When an O atom (bonded to 1 In, 1 Ga and 1 Zn; 1.66 Å from the defect) at interstitial H (charge +1; as a hydroxyl; nearest metals In at 2.4 Å, In at 2.7 Å, Zn at 2.8 Å, Ga at 2.8 Å and In at 2.9 Å) in a-InGaZnO4 is calculated with HSE06 on r²SCAN geometries (remark: such values missed their lab check; a learned potential made the glass), the oxygen-17 quadrupolar coupling C_Q is -3.22 MHz. When (ethylcyclopentadienyl)(pyrrolyl)ruthenium adsorbed on a full inhibitor layer of bis(dimethylamino)dimethylsilane (bound by SiMe2(NMe2)2 + H* → SiC4H12N* + C2H7N; 2.1 per nm²), less one molecule per cell, on amorphous SiO2 with 4.1 OH per nm² (1.45 nm² cell, gas at 10 Pa) is calculated with transition-state theory on HSE06-D3(BJ)//r²SCAN+rVV10 (remark: not checked against measurements; one patch of a glass that a learned potential made; the reference layer relaxed to a lower form; the slab has a lower form; with estimated vibrations), the log10 of the equilibrium fractional coverage by the intact molecule at 250 °C, ignoring reactions is -3.2.